DFT results

Q: What does rev-vdW-DF2 give for a neutral selenium antisite on the sulfur site in trigonal PtSSe (P-3m1, no. 164) (supercell size: 24 atoms, reference: pure elements)?
A: The formation energy is 0.1 eV.

Q: What does rMS-RPBEl give for a neutral Se-on-Te antisite in Hg4Se3Te (Pmn21) (32-atom cell, from the pure elements) (remark: doubtful: it includes the strain energy of another functional's geometry)?
A: The formation energy is 0.1 eV.

Q: What does SOGGA give for a neutral Ge-on-Sr antisite in Sr2MnGe2O7 (P-421m) (48-atom cell, from the pure elements) (remark: doubtful: it includes the strain energy of another functional's geometry)?
A: The formation energy is 4.9 eV.

Q: What does PBEsol give for a neutral vacant sodium site in tetragonal N2NaTa (I-42d, no. 122) (supercell size: 32 atoms, reference: pure elements)?
A: The formation energy is 3.5 eV.

Task: estimate the HSE06 result for a neutral vacant gallium site in tetragonal GaLaMgPd2 (I-4m2, no. 119) (supercell size: 25 atoms, reference: pure elements) (remark: doubtful: it includes the strain energy of another functional's geometry).
Answer: formation energy 1.5 eV

Q: What does LAK give for a neutral vacant thallium site (6-fold site) in tetragonal Te3Tl5 (I4/mcm, no. 140) (32-atom host supercell, Tl-rich regime) (remark: doubtful: it includes the strain energy of another functional's geometry)?
A: The formation energy is 1.0 eV.

Task: estimate the MACE-MPA-0 (machine-learned potential) result for a neutral vacant cadmium site (site 2 of 4) in monoclinic Cd4Hg2Se5Te (Cm, no. 8) (supercell size: 36 atoms, reference: pure elements).
Answer: formation energy 1.9 eV

Q: What does r2SCAN+SOC give for a neutral H interstitial in Cu2GeTe3 (Cc) (36-atom cell, from the pure elements) (remark: doubtful: it includes the strain energy of another functional's geometry)?
A: The formation energy is 1.2 eV.

Q: What does r2SCAN give for neutral helium in an interstitial position in trigonal BaCuO2 (barium cuprate) (P3121, no. 152) (supercell size: 36 atoms, reference: pure elements)?
A: The formation energy is 0.5 eV.

Q: What does r2SCAN give for a neutral vacant germanium site in orthorhombic GeRhY (Pnma, no. 62) (supercell size: 24 atoms, reference: pure elements)?
A: The formation energy is 2.9 eV.

Q: What does revTPSS give for a neutral Si vacancy (site 7 of 11) in Ge5Si11 (P3m1) (64-atom cell, Si-rich) (remark: doubtful: it includes the strain energy of another functional's geometry)?
A: The formation energy is 2.5 eV.

Q: What does mBEEF give for a neutral molybdenum antisite on the sulfur site (site 4 of 8) in trigonal MoNb2S8Zr (P3m1, no. 156) (supercell size: 36 atoms, reference: pure elements) (remark: doubtful: it includes the strain energy of another functional's geometry)?
A: The formation energy is 3.6 eV.

Task: estimate the OFR2 result for neutral interstitial nickel in tetragonal As4Ca2NiPd3 (P-4m2, no. 115) (supercell size: 30 atoms, reference: pure elements) (remark: doubtful: it includes the strain energy of another functional's geometry).
Answer: formation energy 0.8 eV

Q: What does r2SCAN+rVV10 give for neutral interstitial hafnium in trigonal As2Hf6Pd (P31m, no. 157) (supercell size: 27 atoms, reference: pure elements)?
A: The formation energy is 4.1 eV.

Q: What does PBEsol give for a neutral vacant phosphorus site in rhombohedral InPY2 (R-3m, no. 166) (supercell size: 28 atoms, reference: pure elements)?
A: The formation energy is 3.8 eV.

Q: What does PBEsol give for a neutral Ti-on-Nb antisite (next to 4 Nb, 2 Ta and 2 Ti) in TiTaNb3 (P-1) (30-atom cell, from the pure elements)?
A: The formation energy is 0.1 eV.

Q: What does PET-OMat-S (machine-learned potential) give for a neutral vacant calcium site in rhombohedral Ca3La5Se8 (R-3m, no. 166) (supercell size: 32 atoms, reference: pure elements)?
A: The formation energy is 1.7 eV.

Q: What does r2SCAN give for a neutral hafnium antisite on the titanium site (next to 4 C and 2 N) in tetragonal C2HfN2Ti3 (P4/mmm, no. 123) (supercell size: 32 atoms, reference: pure elements)?
A: The formation energy is -0.1 eV.

Task: estimate the PBEsol result for a neutral Mg vacancy (site 2 of 2) in MgCdZnSe3 (P3m1) (48-atom cell, from the pure elements).
Answer: formation energy 4.7 eV

Task: estimate the r2SCAN result for a neutral In vacancy (site 8 of 8) in In8P3Sb5 (R3m) (48-atom cell, from the pure elements) (remark: doubtful).
Answer: formation energy 3.1 eV

Task: estimate the r2SCAN+SOC result for a neutral aluminum antisite on the gallium site (site 4 of 4) in monoclinic Al2AsGa2Sb3 (Cm, no. 8) (supercell size: 48 atoms, reference: pure elements) (remark: doubtful: it includes the strain energy of another functional's geometry).
Answer: formation energy -0.1 eV

Q: What does HSE06 give for a neutral platinum antisite on the silver site in trigonal Ag3Pd2Pt (P-3m1, no. 164) (supercell size: 36 atoms, reference: pure elements) (remark: doubtful: it includes the strain energy of another functional's geometry)?
A: The formation energy is 0.2 eV.

Task: estimate the HSE06 result for neutral interstitial bromine in hexagonal As4BrKO6 (P6/mmm, no. 191) (supercell size: 36 atoms, reference: pure elements).
Answer: formation energy 1.7 eV

Q: What does TM give for neutral interstitial scandium in tetragonal HfSbSc (P4/nmm, no. 129) (supercell size: 24 atoms, reference: pure elements) (remark: doubtful: it includes the strain energy of another functional's geometry)?
A: The formation energy is 2.7 eV.

Task: estimate the PET-OMat-S (machine-learned potential) result for a neutral Au-on-Se antisite in Cs5AuO2Se (P4/mmm) (36-atom cell, from the pure elements).
Answer: formation energy 2.5 eV

Q: What does r2SCAN give for a neutral Sn-on-Zr antisite in ZrCuSn (P31m) (27-atom cell, from the pure elements)?
A: The formation energy is 2.0 eV.

Q: What does PBEsol give for a neutral O vacancy (next to 1 Al and 3 Ga) in Mg2Ga3AlO8 (R3m) (28-atom cell, from the pure elements)?
A: The formation energy is 5.8 eV.

Task: estimate the PET-OMat-S (machine-learned potential) result for a neutral vacant cobalt site (site 3 of 3) in orthorhombic AlCo5MoTa (Amm2, no. 38) (supercell size: 32 atoms, reference: pure elements).
Answer: formation energy 1.3 eV

Q: What does r2SCAN+SOC give for a neutral copper antisite on the gold site (site 5 of 5) in tetragonal Au12Cu3Zn (P4/mmm, no. 123) (supercell size: 32 atoms, reference: pure elements) (remark: doubtful: it includes the strain energy of another functional's geometry)?
A: The formation energy is 0.1 eV.

Q: What does vdW-DF2 give for a neutral vacant platinum site in tetragonal Hf2Pt2Sc (P4/mbm, no. 127) (supercell size: 30 atoms, reference: pure elements) (remark: doubtful: it includes the strain energy of another functional's geometry)?
A: The formation energy is 2.8 eV.

Q: What does r2SCAN+D3(BJ)-ATM give for neutral interstitial strontium in trigonal F6NaSrV (P312, no. 149) (supercell size: 27 atoms, reference: pure elements)?
A: The formation energy is -2.2 eV.

Q: What does vdW-DF2 give for a neutral vacant strontium site (10-fold site) in tetragonal AlHO4Sr3 (I4/mcm, no. 140) (supercell size: 36 atoms, reference: pure elements) (remark: doubtful: it includes the strain energy of another functional's geometry)?
A: The formation energy is 7.9 eV.